First-principles data

crystal & system & functional & remark & result \\
\hline
[Ru(H₂O)₆]²⁺ + C₅H₇O₂⁻ = [Ru(C₅H₇O₂)(H₂O)₄]⁺ + 2 H₂O (aqueous) & ligand, in any protonation state: acetylacetonate & PBE0-D3(BJ)/SMD//B3LYP-D4 with 12 explicit outer waters & the same calculation in ωB97M-V/SMD missed its lab check; the method's mean absolute error on like measurements is 2.2 log units; a structure keeps a stray imaginary mode & log10 of the complex formation constant at 25 °C 15.8 \\
the aqueous equilibrium [Co(H2O)6]³⁺ + H3SiO4⁻ ⇌ [Co(H3SiO4)(H2O)5]²⁺ + H2O & ligand, in any protonation state: silicate & ωB97M-V/SMD//B3LYP-D4 with 12 explicit outer waters & this method missed its lab check; the method's mean absolute error on like measurements is 1.8 log units & log10 of the complex formation constant at 25 °C 6.4; standard free energy of reaction (ΔG°_r, 25 °C) -36.6 kJ/mol \\
aqueous equilibrium [Ce(H2O)9]⁴⁺ + Cl⁻ ⇌ [CeCl(H2O)7]³⁺ + 2 H2O & - & ωB97M-V/C-PCM//B3LYP-D4 with no outer waters & the same calculation in ωB97M-V/SMD missed its lab check & log10 of the complex formation constant at 25 °C 12.9 \\
the aqueous equilibrium [Bi(H2O)8]³⁺ + C2O4²⁻ ⇌ [Bi(C2O4)(H2O)6]⁺ + 2 H2O & ligand, in any protonation state: oxalate & r2SCAN-D4/SMD//B3LYP-D4 with 12 explicit outer waters & the same calculation in ωB97M-V/SMD missed its lab check; the method's mean absolute error on like measurements is 1.9 log units & log10 of the complex formation constant at 25 °C 13.0 \\
binding of C₃H₅NO₂S²⁻ to [Cu(H₂O)₄]⁺ in water to give [Cu(C₃H₅NO₂S)(H₂O)]⁻ and 3 H₂O & ligand, in any protonation state: L-cysteinate & LC-ωPBE-D3(BJ)/SMD//B3LYP-D4 with no outer waters & the same calculation in ωB97M-V/SMD missed its lab check; the method's mean absolute error on like measurements is 8.8 log units & log10 of the complex formation constant at 25 °C 27.0 \\
reaction [Cu(H₂O)₄]⁺ + CN⁻ ⇌ [Cu(CN)(H₂O)₃] + H₂O in water & ligand, in any protonation state: cyanide & r2SCAN-D4/SMD//B3LYP-D4 with 12 explicit outer waters & the same calculation in ωB97M-V/SMD missed its lab check; the method's mean absolute error on like measurements is 1.9 log units & log10 of the complex formation constant at 25 °C 18.4 \\
displacement of H₂O from [In(H₂O)₆]³⁺ by C₇H₆N₂ to form [In(C₇H₆N₂)(H₂O)₅]³⁺ in aqueous solution & ligand, in any protonation state: benzimidazole & ωB97M-V/SMD//B3LYP-D4 with 12 explicit outer waters & this method missed its lab check; the method's mean absolute error on like measurements is 1.8 log units & log10 of the complex formation constant at 25 °C 3.9; standard free energy of reaction (ΔG°_r, 25 °C) -22.1 kJ/mol \\
formation of [Co(NH₃)₂(H₂O)₄]²⁺ from [Co(NH₃)(H₂O)₅]²⁺ and NH₃ in aqueous solution with release of H₂O & - & PBE0-D3(BJ)/SMD//B3LYP-D4 with 12 explicit outer waters & the same calculation in ωB97M-V/SMD missed its lab check; the method's mean absolute error on like measurements is 2.2 log units & log10 of the complex formation constant at 25 °C 3.9 \\